Calculated properties

La6PdSb2 in P-62m, #189 / r2SCAN+rVV10 / average volume per atom: 31.4 A^3/atom
SrPdGa2Ge in Cmcm, #63 / DFT-r2SCAN / average volume per atom: 20.2 A^3/atom